Calculated properties

1. rhombohedral Ga7P6Sb [#160], neutral vacant gallium site (site 4 of 7), 42-atom cell: DFT (r2SCAN) (remark: doubtful) net μ_spin per cell 1 Bohr magnetons
2. monoclinic TiMnO4 [#14], neutral titanium-on-manganese antisite defect, 36-atom cell: BEEF-vdW net μ_spin per cell 3 Bohr magnetons, largest local spin magnetic moment μ_spin 2.626 Bohr magnetons
3. chalcopyrite silver aluminum sulfide, substitutional hafnium impurity at the silver site, 1 in 8: DFT (r2SCAN) net μ_spin per cell 2.923 Bohr magnetons
4. Zr2Sn2S7Se [P3m1], Br substituting for S (site 5 of 7), 3.57% Br: rVV10 (remark: doubtful) net μ_spin per cell 0.237 Bohr magnetons, largest local spin magnetic moment μ_spin 0.032 Bohr magnetons
5. GeAsSe, substitutional silicon impurity at the arsenic site in a sheet, 1 in 12: hybrid DFT (HSE06) (remark: doubtful: the k-mesh, or the interpolation on it, may be too coarse) net μ_spin per cell 1 Bohr magnetons, largest local spin magnetic moment μ_spin 0.247 Bohr magnetons
6. orthorhombic Na2FeSe2 [#72], neutral native iron interstitial, 30-atom cell: DFT (r2SCAN) (remark: not the ground state) net μ_spin per cell 26 Bohr magnetons, largest local spin magnetic moment μ_spin 3.372 Bohr magnetons
7. orthorhombic sodium bifluoride [#58], neutral vacant hydrogen site, 32-atom cell: TASK net μ_spin per cell 0.999 Bohr magnetons, largest local spin magnetic moment μ_spin 0.470 Bohr magnetons
8. monoclinic In3Ga3AlAs7 [#8], substitutional iron impurity at the gallium site (site 2 of 3), 1 in 9: TASK net μ_spin per cell 5 Bohr magnetons, largest local spin magnetic moment μ_spin 3.702 Bohr magnetons
9. trigonal Cs2LiMnH6 [#164], substitutional oxygen impurity at the hydrogen site, 8.33% O: TASK net μ_spin per cell 5 Bohr magnetons, largest local spin magnetic moment μ_spin 3.059 Bohr magnetons
10. tetragonal LiTl4F5 [#87], substitutional sulfur impurity at the fluorine site (2-fold site), 1 in 15: DFT (PBEsol) net μ_spin per cell 1 Bohr magnetons, largest local spin magnetic moment μ_spin 0.345 Bohr magnetons
11. BaUSi2O8 [Cmcm], In substituting for Si, 1 in 4: PBEsol+U net μ_spin per cell 0.993 Bohr magnetons, largest local spin magnetic moment μ_spin 0.199 Bohr magnetons
12. monoclinic Mo3VS6Se2 [#8], neutral vanadium-on-molybdenum antisite defect (next to 6 S), 24-atom cell: HISS net μ_spin per cell 3.027 Bohr magnetons, largest local spin magnetic moment μ_spin 1.307 Bohr magnetons
13. monoclinic Ac2CoSnO6 [#12], neutral vacant oxygen site (5-fold site), 30-atom cell: DFT (r2SCAN) (remark: not the ground state) net μ_spin per cell 9 Bohr magnetons, largest local spin magnetic moment μ_spin 2.598 Bohr magnetons
14. fergusonite yttrium tantalate [#15], substitutional strontium impurity at the yttrium site, 1 in 4: WC net μ_spin per cell 0.906 Bohr magnetons, largest local spin magnetic moment μ_spin 0.114 Bohr magnetons
15. orthorhombic Ge2N2O [#36], substitutional rhenium impurity at the germanium site, 25% Re: DFT-LDA (remark: doubtful: the moment doesn't fit the electron count, so bands are partly filled on this k-mesh) net μ_spin per cell 0.828 Bohr magnetons, largest local spin magnetic moment μ_spin 0.574 Bohr magnetons
16. tetragonal manganese thiogallate [#82], substitutional lead impurity at the gallium site (site 1 of 2), 1 in 10: DFT-LDA net μ_spin per cell 24 Bohr magnetons, largest local spin magnetic moment μ_spin 4.083 Bohr magnetons
17. orthorhombic lanthanum tantalate, substitutional indium impurity at the tantalum site, 1 in 4: DFT (PBEsol) net μ_spin per cell 2 Bohr magnetons, largest local spin magnetic moment μ_spin 0.577 Bohr magnetons
18. BaIn2Te4 [Cccm], P substituting for Te (site 1 of 2), 1 in 16: Hartree-Fock net μ_spin per cell 1 Bohr magnetons, largest local spin magnetic moment μ_spin 0.596 Bohr magnetons
19. cubic potassium hydride [#225], neutral vacant potassium site, 32-atom cell: DFT (PBEsol) net μ_spin per cell 0.998 Bohr magnetons, largest local spin magnetic moment μ_spin 0.042 Bohr magnetons
20. trigonal Cd3ZnS2Se2 [#156], substitutional bismuth impurity at the selenium site (next to 4 Cd), 1 in 8: hybrid DFT (HSE06) (remark: doubtful) net μ_spin per cell 0.004 Bohr magnetons, largest local spin magnetic moment μ_spin 0.001 Bohr magnetons
21. hexagonal Ta2Nb4VN7 [#187], substitutional hafnium impurity at the tantalum site, 16.7% Hf: r2SCANh (remark: doubtful) net μ_spin per cell 0.111 Bohr magnetons, largest local spin magnetic moment μ_spin 0.033 Bohr magnetons
22. monoclinic Ga3Al3P4As2 [#6], substitutional tin impurity at the arsenic site (next to 1 Al and 3 Ga), 1 in 4: DFT (PBEsol) (remark: doubtful) net μ_spin per cell 0.088 Bohr magnetons, largest local spin magnetic moment μ_spin 0.015 Bohr magnetons
23. zinc silicate-V, substitutional nickel impurity at the silicon site, 1 in 4: DFT (r2SCAN) (remark: doubtful) net μ_spin per cell 4 Bohr magnetons
24. alpha-PbO2-type GeO2 [Pbcn], Co substituting for Ge, 1 in 8: DFT (r2SCAN) net μ_spin per cell 5 Bohr magnetons, largest local spin magnetic moment μ_spin 3.212 Bohr magnetons